Calculated properties

Calculations on Ca at the Σ9 (114)[1-10] symmetric tilt grain boundary in bcc Mo (one solute atom per 0.84 nm²) with r²SCAN (remark: not checked against measurements) yield a ΔE_seg,FS from substitutional bulk Mo, minimum-energy site on either fracture surface, negative if bound of -4.49 eV.